1. Mg2SnSiN4 (space group I-4), -0.75% uniaxial strain along [100]: HSE06@PBE computed energy band gap 3.5 eV
2. VCuO$_{4}$ (space group Imma, orthorhombic), under uniaxial strain of +2% in the [001] direction: PET-OMat-S (machine-learned potential) E(ε) − E(0) 0.502 meV atom⁻¹, σ (uniaxial, tension positive) 0.656 GPa